Simulation summary

With EAM (force field), we obtain for a (110)-oriented ZrTiCu2 surface (space group P4/mmm) (thickness t = 4.4 Å) a surface formation energy of 1.87 J/m2.
With EAM (force field), we obtain for a (11-20)-oriented PdNi2 surface (space group P-3m1) (thickness t = 5.2 Å) a surface formation energy of 1.79 J/m2.
With PBE, we obtain for a (110)-oriented body-centered cubic K surface (thickness t = 14.9 Å) a surface formation energy of 0.11 J/m2. As measured, K (bcc, Im-3m) has a mean surface energy of 0.149 J/m².
With MACE-MPA-0 (machine-learned potential), we obtain for a (100)-oriented K2NiF4-type Rb2CdCl4 surface (thickness t = 10.4 Å) a surface formation energy of 0.15 J/m2.
With RPBE, we obtain for a (111)-oriented Mn surface (space group Fm-3m) (thickness t = 14.2 Å) (remark: doubtful: it includes the strain energy of another functional's geometry) a surface formation energy of 2.56 J/m2.
With PBEsol, we obtain for a (110)-oriented CsTlClI surface (space group P4mm) (thickness t = 14.1 Å) (remark: doubtful: it includes the strain energy of another functional's geometry) a surface formation energy of 0.10 J/m2.
With r2SCAN, we obtain for a (010)-oriented Fe2CoPt surface (space group Immm) (thickness t = 8.5 Å) (remark: doubtful: it includes the strain energy of another functional's geometry) a surface formation energy of 2.15 J/m2.
With PBEsol, we obtain for the (010) surface of Pt3NiSi4 (space group P21/m) (5.3 Å film) a surface formation energy of 1.77 J/m2.
Calculations on a (11-20)-oriented hexagonal ZnTe surface (space group P63mc) (thickness t = 10.7 Å) with LDA (remark: doubtful: it includes the strain energy of another functional's geometry) yield a surface formation energy of 0.39 J/m2. When ZnTe (F-43m) is measured, the surface energy is 0.56 J/m² ((110) face, fracture energy, fracture experiments).
Calculations on a (11-20)-oriented InAlCTe surface (space group R3m) (thickness t = 7.1 Å) with PBE+D4 (remark: doubtful: it includes the strain energy of another functional's geometry) yield a surface formation energy of 0.52 J/m2.
Calculations on a (110)-oriented Sb2AsS2 surface (space group C2/m) (thickness t = 7.3 Å) with PBEsol yield a surface formation energy of 0.44 J/m2.
Calculations on a (001)-oriented B20 OsSi surface (thickness t = 7.1 Å) with PET-OMat-S (machine-learned potential) yield a surface formation energy of 2.53 J/m2.
With PET-OMAD-S (machine-learned potential), we obtain for a (100)-oriented Ga3As2P surface (space group I-4m2) (thickness t = 8.0 Å) a surface formation energy of 0.70 J/m2.
With revPBE, we obtain for a (110)-oriented rocksalt PbTe surface (thickness t = 7.0 Å) (remark: doubtful: it includes the strain energy of another functional's geometry) a surface formation energy of 0.35 J/m2.
Calculations on the (100) surface of TlGaSeTe (space group P4/mbm) (4.2 Å film) with PET-OMat-S (machine-learned potential) yield a surface formation energy of 0.15 J/m2.
With PBEsol, we obtain for a (11-20)-oriented MnFeTe2 surface (space group P-3m1) (thickness t = 4.1 Å) a surface formation energy of 0.61 J/m2.
Calculations on a (110)-oriented RuNiSi2 surface (space group P4/mmm) (thickness t = 6.2 Å) with PBEsol yield a surface formation energy of 1.31 J/m2.
With PBEsol, we obtain for a (100)-oriented WMo surface (space group Cmmm) (thickness t = 6.3 Å) (remark: doubtful: it includes the strain energy of another functional's geometry) a surface formation energy of 3.90 J/m2.
With PBE, we obtain for the (10-10) surface of Al6C3SeS2 (space group P31m) (15.5 Å film) (remark: doubtful: it includes the strain energy of another functional's geometry) a surface formation energy of 0.99 J/m2.
Calculations on a (100)-oriented NaAlGe surface (space group P4/nmm) (thickness t = 6.2 Å) with PET-OMAD-S (machine-learned potential) yield a surface formation energy of 0.66 J/m2.
Calculations on a (100)-oriented Ga3P2As surface (space group I-4m2) (thickness t = 5.8 Å) with MS2 (remark: doubtful: it includes the strain energy of another functional's geometry) yield a surface formation energy of 0.86 J/m2.
With PBE, we obtain for a (111)-oriented L12 Fe3Ni surface (space group Pm-3m) (thickness t = 4.1 Å) a surface formation energy of 2.09 J/m2.
With MACE-MPA-0 (machine-learned potential), we obtain for a (110)-oriented Pb6S5Se surface (space group P2/m) (thickness t = 11.1 Å) a surface formation energy of 0.29 J/m2.
Calculations on a (100)-oriented AlGaN2 surface (space group Pca21) (thickness t = 13.7 Å) with PBE yield a surface formation energy of 1.85 J/m2.